Calculated properties

## Sb2ScAlO6 (space group R3m), +2.25% [1-100]/[0001] shear strain
HLE17 results
theoretical bandgap energy: 3.93 eV

## MgCd3TeS3 (space group Cm)
HSEsol results
theoretical bandgap energy: 2.19 eV